* ScInO (R-3m): PBEsol lowest optical phonon at the zone centre (negative if imaginary) 45.94 cm⁻¹
* InPbCsCl$_6$ (P312), -2.4% uniaxial strain along [11-20], other dimensions held: r²SCAN lowest optical phonon at the zone centre (negative if imaginary) -30.43 cm⁻¹
* L12 Pd$_3$Ti, -1.5% biaxial strain in the (111) plane: MEAM (force field) lowest optical phonon at the zone centre (negative if imaginary) 135.5 cm⁻¹
* Pb$_2$SeTe (P-3m1): PBEsol lowest optical phonon at the zone centre (negative if imaginary) 22.14 cm⁻¹
* Ti6Nb3NiPd2 (Cmmm), +1.12% shear strain between [100] and [001]: r²SCAN lowest optical phonon at the zone centre (negative if imaginary) 81.62 cm⁻¹
* ZnTeO4 (P2/c): r²SCAN lowest optical phonon at the zone centre (negative if imaginary) 114.5 cm⁻¹
* Ta4WV (P4/mmm): PET-OMat-S (machine-learned potential) lowest optical phonon at the zone centre (negative if imaginary) 44.28 cm⁻¹
* Cs2Rb2BeAsP (R3m), +1.5% biaxial strain in the (0001) plane: PBEsol lowest optical phonon at the zone centre (negative if imaginary) 30.44 cm⁻¹
* B4P2NSb (P-4m2): HISS lowest optical phonon at the zone centre (negative if imaginary) -199.0 cm⁻¹
* GaV$_3$O$_8$ (Cm): r²SCAN lowest optical phonon at the zone centre (negative if imaginary) -110.1 cm⁻¹
* TiZr$_3$O$_8$ (P-43m), +1.6% biaxial strain in the (001) plane: r²SCAN lowest optical phonon at the zone centre (negative if imaginary) 119.8 cm⁻¹, mean electronic relative permittivity 5.327, long-wavelength refractive index (mean over directions) 2.308, birefringence (extraordinary less ordinary index) 0.004
* ZnNaCs$_2$F$_6$ (Fm-3m), at 16 GPa: r²SCAN lowest optical phonon at the zone centre (negative if imaginary) 92.94 cm⁻¹
* Cd$_3$Zn$_2$Te$_5$ (I-4m2): r2SCAN+D3(BJ) lowest optical phonon at the zone centre (negative if imaginary) 30.04 cm⁻¹, mean electronic relative permittivity 7.668, long-wavelength refractive index (mean over directions) 2.769
* SnFe$_2$Ge (P4/mmm): vdW-DF3-opt1 lowest optical phonon at the zone centre (negative if imaginary) 71.60 cm⁻¹
* wurtzite aluminum nitride, +1% uniaxial strain along [0001], other dimensions held: MEAM (force field) lowest optical phonon at the zone centre (negative if imaginary) 189.2 cm⁻¹
* Zn$_6$TiMg (P4/mmm): PET-OMat-S (machine-learned potential) lowest optical phonon at the zone centre (negative if imaginary) 87.96 cm⁻¹